compound & symmetry & case & method & nuclear quadrupole coupling constant (NQCC) of gallium-69 [MHz] & integrated spin magnetization in the atom's Voronoi volume [electrons] \\
\hline
wurtzite GaN & P63mc & N on Ga's site, charge -1, spin 1/2, about Cs symmetry, nucleus: Ga with 4 N at 1.93 to 2.14 Å, 3.08 Å from the atom with the most spin, mean of 2 alike & PBEsol on HSE06 geometries & 23.6 & 0.007 \\